We ran r2SCAN, averaged at 300 K on MgBr$_2$ (space group P$\bar{3}$m1) and found that its average hole effective mass is 1.24 mₑ.
When Cs$_2$AgPbCl$_5$ (space group Ima2) is calculated with r2SCAN, averaged at 300 K, the average hole effective mass is 3.25 mₑ.
We ran a calculation of effective masses (r2SCAN on HSE06's structure, without spin-orbit coupling) on CuGa$_2$Si$_2$As$_5$ (space group C2) and found that its average hole effective mass is 0.30 mₑ, its electron DOS mass is 0.52 mₑ, its m*$_e$ along the lightest axis is 0.14 mₑ, its effective electron mass m$_n$* in the direction of largest mass is 0.23 mₑ, its splitting between the lowest and next conduction bands at the conduction band minimum is 1.60 eV and its hole density-of-states effective mass is 0.46 mₑ.
We ran r2SCAN+rVV10, averaged at 300 K on KCrSnS4 (space group Pm) and found that its average hole effective mass is 1.23 mₑ.
When AuCl (space group I4$_1$/amd) is calculated with r2SCAN, averaged at 300 K, the average hole effective mass is 0.56 mₑ.
We ran r2SCAN, averaged at 300 K on MgGa2SiN4 (space group I-42m) and found that its average hole effective mass is 1.24 mₑ.
We ran r2SCAN, averaged at 300 K on TaO$_2$I (space group Cmcm) and found that its average hole effective mass is 0.88 mₑ.
We ran r2SCAN, averaged at 300 K on InBO$_3$ (space group Pnnm) and found that its average hole effective mass is 2.12 mₑ.
When CuInGe$_2$P$_4$ (space group I$\bar{4}$) is calculated with a calculation of effective masses (r2SCAN on HSE06's structure, without spin-orbit coupling), the average hole effective mass is 0.38 mₑ, the electron DOS mass is 0.40 mₑ, the m*$_e$ along the lightest axis is 0.24 mₑ, the effective electron mass m$_n$* in the direction of largest mass is 0.26 mₑ, the splitting between the lowest and next conduction bands at the conduction band minimum is 0.15 eV and the hole density-of-states effective mass is 0.42 mₑ.
When Mn$_3$SeS$_2$ (space group I4/mmm) is calculated with r2SCAN+rVV10, averaged at 300 K, the average hole effective mass is 0.38 mₑ.
We ran r2SCAN, averaged at 300 K on Cd2SiO4 (space group Fddd) and found that its average hole effective mass is 3.46 mₑ.
When Na2CO3 (space group C2/m) is calculated with a calculation of effective masses (r2SCAN on HSE06's structure, without spin-orbit coupling), the average hole effective mass is 3.53 mₑ, the electron DOS mass is 0.62 mₑ, the m*$_e$ along the lightest axis is 0.59 mₑ, the effective electron mass m$_n$* in the direction of largest mass is 0.65 mₑ, the splitting between the lowest and next conduction bands at the conduction band minimum is 1.64 eV and the hole density-of-states effective mass is 5.18 mₑ.
We ran a calculation of effective masses (r2SCAN on HSE06's structure, without spin-orbit coupling) on Bi$_2$Si$_2$O$_7$ (space group C2/m) and found that its average hole effective mass is 1.03 mₑ, its electron DOS mass is 0.86 mₑ, its m*$_e$ along the lightest axis is 0.56 mₑ, its effective electron mass m$_n$* in the direction of largest mass is 1.83 mₑ, its splitting between the lowest and next conduction bands at the conduction band minimum is 2.27 eV and its hole density-of-states effective mass is 1.72 mₑ.
When antifluorite Rb$_2$O (space group Fm$\bar{3}$m) is calculated with r2SCAN, averaged at 300 K, the average hole effective mass is 4.33 mₑ.
When barium monoferrite (BaFe$_2$S$_4$) is calculated with r2SCAN+rVV10, averaged at 300 K, the average hole effective mass is 1.77 mₑ.
We ran r2SCAN+rVV10, averaged at 300 K on BiI$_2$Cl (space group Immm) and found that its average hole effective mass is 1.26 mₑ.
When ZnIn$_2$GeO$_6$ (space group R3) is calculated with a calculation of effective masses (r2SCAN on HSE06's structure, without spin-orbit coupling), the average hole effective mass is 3.23 mₑ, the electron DOS mass is 0.21 mₑ, the m*$_e$ along the lightest axis is 0.22 mₑ, the effective electron mass m$_n$* in the direction of largest mass is 0.22 mₑ, the splitting between the lowest and next conduction bands at the conduction band minimum is 3.95 eV and the hole density-of-states effective mass is 5.53 mₑ.
When LiSbO$_3$ (space group R3c) is calculated with r2SCAN, averaged at 300 K, the average hole effective mass is 2.86 mₑ.
We ran r2SCAN, averaged at 300 K on BaMgGeS$_4$ (space group I$\bar{4}$) and found that its average hole effective mass is 1.75 mₑ.
When rhombohedral AuCrS2 (space group R-3m, No. 166) is calculated with r2SCAN, averaged at 300 K, the average hole effective mass is 0.68 mₑ.
When cubic ZnIn$_2$S$_4$ is calculated with r2SCAN+rVV10, averaged at 300 K, the average hole effective mass is 1.53 mₑ.
When LiScO$_2$ (space group I4$_1$/amd) is calculated with a calculation of effective masses (r2SCAN on HSE06's structure, without spin-orbit coupling), the average hole effective mass is 1.55 mₑ, the electron DOS mass is 0.89 mₑ, the m*$_e$ along the lightest axis is 0.56 mₑ, the effective electron mass m$_n$* in the direction of largest mass is 2.33 mₑ, the splitting between the lowest and next conduction bands at the conduction band minimum is 1.22 eV and the hole density-of-states effective mass is 5.56 mₑ.
When LiTlO (space group R$\bar{3}$m) is calculated with r2SCAN, averaged at 300 K, the average hole effective mass is 1.20 mₑ.
When SrMg$_5$As$_4$ (space group P2/m) is calculated with r2SCAN+rVV10, without spin-orbit coupling, averaged at 300 K, the average hole effective mass is 0.71 mₑ.
When Ca$_3$PbS$_4$ (space group Cmmm) is calculated with a calculation of effective masses (r2SCAN on HSE06's structure, without spin-orbit coupling), the average hole effective mass is 0.84 mₑ, the electron DOS mass is 0.671 mₑ, the m*$_e$ along the lightest axis is 0.378 mₑ, the effective electron mass m$_n$* in the direction of largest mass is 1.384 mₑ, the splitting between the lowest and next conduction bands at the conduction band minimum is 0.67 eV and the hole density-of-states effective mass is 1.839 mₑ.
When CaBi$_2$Sb$_2$O$_9$ (space group Fmm2) is calculated with r2SCAN, averaged at 300 K, the average hole effective mass is 2.64 mₑ.
When CsCaICl2 (space group Cmcm) is calculated with r2SCAN+rVV10, averaged at 300 K, the average hole effective mass is 1.09 mₑ.
We ran r2SCAN, averaged at 300 K on Cu$_2$BeSiSe$_4$ (space group I$\bar{4}$) and found that its average hole effective mass is 0.73 mₑ.
We ran r2SCAN, averaged at 300 K on Zn$_5$Te$_4$I$_2$ (space group P$\bar{4}$m2) and found that its average hole effective mass is 0.79 mₑ.
We ran r2SCAN+rVV10, averaged at 300 K on K$_2$Hg$_5$Se$_6$ (space group P1) and found that its average hole effective mass is 2.17 mₑ.
We ran r2SCAN+rVV10, averaged at 300 K on K$_2$Cu$_2$SnTe$_4$ (space group Fmm2) and found that its average hole effective mass is 0.74 mₑ.
We ran r2SCAN+D4, averaged at 300 K on YBi$_2$O$_4$I (space group P4/mmm) and found that its average hole effective mass is 0.81 mₑ.